crystal & symmetry & functional & remark & result \\
\hline
NbBaNaO$_{4}$ & I-4, tetragonal & DFT (PBE) & - & magnetization M 0.0 Bohr magnetons per atom \\
EuB$_{3}$C$_{3}$ & Pm-3n, cubic & DFT (PBE) & - & mass per unit volume 6.40 g/cm3; E$_{compound}$ − E$_{competing}$ phases 322 meV atom⁻¹; cohesive energy (E$_{coh}$) 6.33 eV/atom; total DOS at the Fermi energy 0.86 per eV per atom \\
CaO$_{6}$ & I4$_{1}$/amd, tetragonal & r2SCAN meta-GGA & - & formation energy -0.7 eV/atom \\
Cd$_{3}$Ag$_{3}$Tb & Fmm2, orthorhombic & r2SCAN meta-GGA & 4f moments left out & magnetization M 0.0 Bohr magnetons per atom \\
Pd$_{3}$Li$_{2}$O$_{7}$ & P3, trigonal & r2SCAN meta-GGA & - & Bader charge on O -0.89 e \\
Pt$_{2}$BaSi$_{2}$ & P4/nmm, tetragonal & DFT (PBE) & - & magnetization M 0.0 Bohr magnetons per atom \\
LiV2F6 & P-31c & r2SCAN meta-GGA & - & maximum magnetic moment on an individual atom 2.01 μB; spontaneous magnetization 0.60 T; absolute spin polarisation at the Fermi level 100 %; energy of the lowest non-ferromagnetic order relative to the ferromagnetic state 8 meV per magnetic atom \\
ordered BaZr$_{0.5}$Ti$_{0.5}$O$_{3}$ & Fm-3m, cubic & r²SCAN+U & - & mass per unit volume 6.15 g/cm3; E$_{compound}$ − E$_{competing}$ phases -3 meV atom⁻¹ \\